compound; space group; functional; result
Y3Pt2ZnIn3; P-62m; r²SCAN; resistivity times mean free path along worst axis 33.8 ×10⁻¹⁶ Ω m²
KLaS₄Ti; P2₁/m, no. 11; r2SCAN+rVV10; "electron mass (along b) 1.3 m_e; electron mass (at 2° from c) 2.1 m_e; electron mass (at 2° from the normal to the bc plane) 15 m_e"
AlAuPdPt; P4mm, no. 99; r²SCAN; "absorption of a small sphere in water (400 to 700 nm) 25 μm²/μm³; absorption of a small sphere in water (700 to 1350 nm) 4.3 μm²/μm³"
CrIr₃; Pmmn, no. 59; r²SCAN; "mean Bader charge (Cr) 1.10 e; mean Bader charge (Ir) -0.37 e"
La2InAl3; Fmmm; r²SCAN; "reflectance (450 nm) 49 %; reflectance (550 nm) 46 %; reflectance (633 nm) 47 %; reflectance (650 nm) 47 %"
Ir₂PdTi; P4/mmm, no. 123; r²SCAN; "interband ε2 (3 eV) 32; interband ε2 (5 eV) 7.3"
Mg6Ir2Pt; P-3m1; r²SCAN; "elastic constant (C11) 187 GPa; elastic constant (C12) 76.9 GPa; elastic constant (C13) 39.6 GPa; elastic constant (C33) 183 GPa; elastic constant (C44) 41.5 GPa; elastic constant (C14) -19.1 GPa"
Mg₃Pt; P6₃cm, no. 185; r²SCAN; "permittivity at 633 nm (ε1) -8.6; permittivity at 633 nm (ε2) 15"